{"compound": "the reaction H2* → 2 H* on Ru(0001) precovered with 1.3 dmbd per nm²", "system": "1.59 nm² cell, dmbd: 2,3-dimethylbutadiene", "method": "harmonic transition-state theory on r2SCAN+rVV10//rev-vdW-DF2", "remark": "the same calculation in rev-vdW-DF2 missed its lab check on clean surfaces' barriers", "log10 kf(200 °C) in s⁻¹": 13.0, "log10 kf(300 °C) in s⁻¹": 13.1, "log10 kf(400 °C) in s⁻¹": 13.1, "log10 of the reverse rate constant in s⁻¹ at 300 °C, per site at unit coverages": 7.3, "log₁₀ of the reaction probability per gas-surface collision at 300 °C, without blocking by the layer": 0.0}
{"compound": "amorphous phase of In-Ga-Zn-O with 3:1:2 cation stoichiometry", "system": "O atom (bonded to 1 In and 2 Zn; to 1 In and 3 Zn without the defect; 1.54 Å from the defect) at an O vacancy holding two H (charge +2; as one H on metal and a hydroxyl; the missing O was bonded to 1 In, 1 Ga and 2 Zn; nearest metals Zn at 1.7 Å, Ga at 2.0 Å, Zn at 2.1 Å, In at 3.0 Å and Ga at 3.4 Å)", "method": "r2SCAN", "remark": "not checked against measurements; a learned potential made the glass; includes a lasting rearrangement of the glass; without the cell's charged background, about 0.2 eV higher per unit of positive charge; with the core hole its sign may differ", "initial-state chemical shift of the O 1s binding energy from its mean in the defect-free film [eV]": -0.10, "initial-state oxygen 1s core-electron binding energy minus that of the same atom without the defect [eV]": -0.36}